At the r²SCAN+D3 level, yttrium amide (No. 14) shows a volume of 10.7 Å³ per atom.
According to a learned potential, harmonic, on a structure that the potential relaxed and DFT didn't, HfTa2SnH2 (P42/mmc) (element: H) has a lowest optical phonon at Γ (negative if imaginary) by a learned potential of 70 cm⁻¹, a highest phonon at Γ without the LO shift by a learned potential of 1616 cm⁻¹, a lowest phonon among the waves that double the cell (negative if imaginary) by a learned potential of 50 cm⁻¹, a most imaginary phonon (negative, or 0 if there is none) by a learned potential of 0 cm⁻¹, a top of the phonon spectrum by a learned potential of 1616 cm⁻¹ and a mean phonon frequency by a learned potential of 527 cm⁻¹.
According to DFT (r2SCAN), ScMoC2 (P63/m) has a volume of 11.1 Å³ per atom.
According to DFT (LDA), ZrUCs2O6 (No. 225) has a volume of 15.2 Å³ per atom.
According to DFT (r2SCAN), zirconium dihydride (No. 166) has a theoretical band gap of 0.00 eV.
According to r²SCAN+rVV10, NbTaCCl2 (No. 160) has a formation energy of -1.11 eV per atom.
At the Boltzmann equation in r²SCAN level, SrLaBr5 (P63/m) shows a share of the lattice thermal conductivity that is tunnelling between modes at 300 K by the Boltzmann equation in r2SCAN of 43 %, a mean lattice thermal conductivity in r2SCAN at 300 K of 0.72 W/(m K), a ratio of the best direction's lattice thermal conductivity to the worst's at 300 K by the Boltzmann equation in r2SCAN of 1.18, a lattice thermal conductivity in its worst direction at 300 K by the Boltzmann equation in r2SCAN of 0.68 W/(m K) and a mean width of the phonons, as a share of their frequency, at 300 K by the Boltzmann equation in r2SCAN of 4.5 %.
At the DFT (r2SCAN) level, PbAlF5 (P4) shows a formation energy of -3.28 eV per atom.
According to DFT (r2SCAN), ZnRuTh2 (No. 38) has a net magnetic moment of 0.00 μB per atom.
According to DFT (r2SCAN), LiZn3 (Imm2) has a volume of 14.0 Å³ per atom.
At the rev-vdW-DF2 level, BiBaI (No. 129) shows a volume of 38.5 Å³ per atom.
At the DFT (r2SCAN) level, wurtzite manganese(II) oxide shows a density-of-states mass of the electrons of 0.38 mₑ, an electron mass in the lightest direction of 0.39 mₑ, an electron mass in the heaviest direction of 0.39 mₑ, an electrons' distance to the next band at their edge of 2.41 eV, a density-of-states mass of the holes of 14.98 mₑ and a hole mass in the lightest direction of 2.41 mₑ.
At the DFT (r2SCAN) level, IrCaB (No. 198) shows a volume of 16.5 Å³ per atom.
According to DFT (r2SCAN), LiYSe2 (Cm) has a formation energy of -1.95 eV per atom.
According to DFT (r2SCAN), SnSrS2 (No. 123) has a formation energy of -1.43 eV per atom.
At the at 0 K, r²SCAN level, chalcopyrite-type BeSiP2 shows a largest clamped Pockels coefficient r of 0.93 pm/V, a largest clamped n³r of 23.7 pm/V and a clamped n³r over the permittivity along the field in the best direction of 2.41 pm/V.